Computed values

γ-MgH2 by HSE06 => maximum first-shell bond length around hydrogen 1.990 Å
C52H46O4 (P-1), at 2 GPa by rVV10 => maximum first-shell bond length around hydrogen 1.105 Å, (V − V_0)/V_0 -9.437 %